Simulation summary

Formula  Space group  Method  Difference between the direct and fundamental band gaps (HSE06+SOC) [eV]  SOC-induced band gap narrowing (HSE06) [eV]
trigonal Mg2HfTa6O11  P-3m1  HSE06 with spin-orbit coupling  0.00  0.07